Computed values

Q: What does rev-vdW-DF2 give for interstitial O in the subsurface of Si-terminated PtSi(011) (a, b, c labelled so that b < a < c, 1.3 O atoms per square nanometre, most stable site 2.37 to 4.73 Å beneath the surface) (remark: this method missed its lab check on pure metals; reference state: metastable, as a structure with a displaced host atom lies lower)?
A: The E_rel with respect to O_ads is 2.01 eV.

Q: What does r²SCAN+rVV10 on rescaled rev-vdW-DF2 geometries give for O absorbed interstitially beneath the Si-terminated (10-11) surface of hexagonal MoSi2 (least tightly bound of 7 adsorbed O per cell (9.8 per nm²), incorporated at its most favorable site up to 2.15 Å into the slab, with the others kept on the surface) (remark: the same calculation in rev-vdW-DF2 missed its lab check on pure metals; the layer reconstructs the surface, and other reconstructions may be lower; a whole plane shifted sideways, so it may depend on the slab's size; metastable, as a structure with a displaced host atom lies lower)?
A: The E_rel with respect to O_ads is 1.04 eV.

Q: What does BEEF-vdW on rescaled rev-vdW-DF2 geometries give for subsurface interstitial O under the Pd(111) surface (the most weakly bound atom of an adsorbed layer of 5.0 O atoms/nm² (3 per cell), with the others left on the surface, most stable site up to 2.15 Å deep) (remark: the same calculation in rev-vdW-DF2 missed its lab check on pure metals)?
A: The E_rel with respect to O_ads is 0.82 eV.

Q: What does BEEF-vdW on rescaled rev-vdW-DF2 geometries give for O absorbed interstitially just beneath the Ti5Si3(0001) surface with Si/Ti termination (O adlayer at 4.2 at./nm² (2 at./cell), most weakly held atom buried at its energetically preferred site 2.15–4.3 Å down, rest of the layer still on the surface) (remark: the same calculation in rev-vdW-DF2 missed its lab check on pure metals; run without spin, though it may be magnetic)?
A: The E_rel with respect to O_ads is -2.14 eV.